At the r2SCAN+rVV10 level, β′-As2Te3 (space group P21/m) shows a net moment of 0.00 μB per atom.
According to PBE0, Dy2Pt2O7 (space group Fd-3m) (remark: 4f moments left out) has a net moment of 0.00 μB per atom.
At the DFT (r2SCAN) level, Nb7Mo5 (space group Cmmm) shows a net moment of 0.00 μB per atom.
According to r2SCAN+rVV10, Bi4InSe7 (space group R-3m) has a net moment of 0.00 μB per atom.
At the hybrid DFT (HSE06) level, NdMoO4 (space group P21/c) (remark: 4f moments left out) shows a net moment of 0.00 μB per atom.
According to r2SCAN+rVV10, Ge5Te6 (space group R-3m) has a net moment of 0.00 μB per atom.
At the r2SCANh level, ZnAlPS (space group R3m) shows a net moment of 0.00 μB per atom.
According to hybrid DFT (HSE06), Pb3(AsO4)2 (space group C2/c) has a net moment of 0.00 μB per atom.
According to DFT (r2SCAN), CaNiGa2 (space group Cmcm) has a net moment of 0.00 μB per atom.
According to DFT (r2SCAN), Sc3RhZn2 (space group P-3m1) has a net moment of 0.00 μB per atom.
At the DFT (LDA) level, Ho4BS3 (space group R-3m) (remark: 4f moments left out; the magnetic order is undecided) shows a net moment of 0.03 μB per atom.
According to DFT (r2SCAN), Sm2Mn2O7 (space group Fd-3m) (remark: 4f moments left out) has a net moment of 0.55 μB per atom.
According to DFT (r2SCAN), Sc3ReO (space group Cmcm) (remark: the magnetic order is undecided) has a net moment of 0.04 μB per atom.
According to r2SCAN+rVV10, K3BaNb4O12 (space group Im-3m) has a net moment of 0.00 μB per atom.
According to hybrid DFT (HSE06), CdInAsS (space group R3m) has a net moment of 0.00 μB per atom.
According to DFT (r2SCAN), orthorhombic LiInS2 has a net moment of 0.00 μB per atom.